r2SCAN+rVV10 predicts that Zn-Ge co-doped wurtzite AlN with 25% Zn and 25% Ge on the cation sites (stress-free, one quasi-random Al24Zn12Ge12N48 cell) has a static permittivity perpendicular to c (at fixed strain) of 9.23 and a static permittivity along c (at fixed strain) of 10.20.